compound	symmetry	functional	heat of formation [eV/atom]
LaIrSiC	P4/nmm	LAK	-0.78
Ag3In2Sr	P6/mmm, #191	r2SCAN	-0.26